the third intermediate in the aqueous oxidation of the Al-As bond of AlCl2(H2O)-AsH2 (a cluster model of AlAs) by H2O2, 3 further explicit waters, etchant at 1 mol/L, multistep oxidation; at this point: with the bond whole and a new group other than water on the metal by ωB97M-V/SMD//B3LYP-D4 => Al-As Wiberg bond order (bond to the leaving group) 0.39, intrinsic atomic orbital charge on the central Al 1.08 e, intrinsic atomic orbital charge on the leaving As 0.27 e
first reaction intermediate as aqueous H<sub>2</sub>O<sub>2</sub> oxidizes the Al-As bond of Al(OH)<sub>2</sub>(H<sub>2</sub>O)-AsH<sub>2</sub> (an AlAs cluster model), 3 further explicit waters, etchant at 1 mol/L, multistep oxidation; at this point: with the bond whole and a new group other than water on the metal by ωB97M-V/SMD//B3LYP-D4 => Al-As Wiberg bond order (bond to the leaving group) 0.78, intrinsic atomic orbital charge on the central Al 1.26 e, intrinsic atomic orbital charge on the leaving As -0.34 e